CsSc(HPO4)2 (P21/c) was studied in DFT (r2SCAN), where its VB1–VB2 splitting equals 0.00 eV.